## Pt3Cu4 (R3m)
OFR2 results
density of states within about 0.2 eV of the Fermi level: 0.503 states/eV per atom

## ordered Sn0.8Ge0.2S0.8Se1.2 (P3m1)
HSE06+D3 results
mean electron mass: 0.52 electron masses

## V2Ir3Zn (P4/mmm)
r2SCAN results
density of states within about 0.4 eV of the Fermi level: 0.805 states/eV per atom

## ScAgSe2 (R-3m)
PBEsol results
energy of formation: -1.0 eV per atom

## Mn3Si (trimanganese silicide) (P63/mmc), uud state
PBEsol results
lattice constant a: 4.989 Å
lattice constant c: 4.091 Å
density: 7.310 g/cm³
mean distance to the nearest neighbour: 2.417 Å
observed: Mn3Si (low temperature form, Fm-3m): density = 6.71 g/cm³ (pycnometry)

## LuAsO3 (R3m)
HSE06 results
calculated band gap: 5.6 eV

## KNiO6I (P312), -1.2% uniaxial strain along [0001]
r2SCAN results
remark: doubtful
hole mass (harmonic mean over directions): 4.224 m_e

## IrPtNi2Al4 (I4mm)
HSE06 results
density of states within about 0.2 eV of the Fermi level: 0.282 states/eV per atom